Computed values

Calculations on the tetragonal Ga$_{4}$Co$_{5}$Mg(101) surface (space group P4/mmm, tetragonal) (t$_{film}$ = 11.2 Å) with PBEsol yield a maximum local spin moment of 1.586 μB.
With PBEsol, we obtain for orthorhombic Cu$_{5}$Sc$_{6}$Mg (space group Cmmm, orthorhombic) a compression modulus of 87 GPa.
Calculations on the Te$_\text{Mo}^{0}$ defect (site 3 of 3) in monoclinic Mo$_{3}$TaSe$_{4}$Te$_{4}$ (space group Cm, monoclinic) (24-atom supercell, referenced to the pure elements) with PBEsol (remark: doubtful: it includes the strain energy of another functional's geometry) yield an E$_{f}$ of 3.12 eV.
With HSE03, we obtain for a (001)-oriented slab of Bi$_{2}$Pd$_{4}$Sr (film thickness ~11 Å, plane indexed on the ordered lattice, Sb replacing the outermost Bi atoms) a workfunction of 3.95 eV.
Calculations on tetragonal NiCuZr$_{4}$ (space group I422, tetragonal) with PBEsol yield a density of states within about 0.4 eV of the Fermi energy of 1.144 states/eV per atom.
With r2SCAN+rVV10, we obtain for the tetragonal VTiC(100) surface (space group I-4m2, tetragonal) (t$_{film}$ = 6.2 Å) a density of states within about 0.2 eV of the Fermi energy of 0.687 states/eV per atom.
Calculations on wurtzite InN (space group P6$_{3}$mc, hexagonal) with HSE06 yield a calculated largest energy gap near the Fermi level of 0.722 eV and a calculated occupied-unoccupied gap of 0.722 eV. Experiment gives it a band gap of 0.7 eV (300 K, direct).
With r2SCAN+rVV10, we obtain for Sn substituting for Cu in CuSiO3 (space group P21/m) (1 in 6) (remark: not the ground state) a total spin magnetic moment of the cell of 3 μB and a maximum local spin moment of 0.520 μB.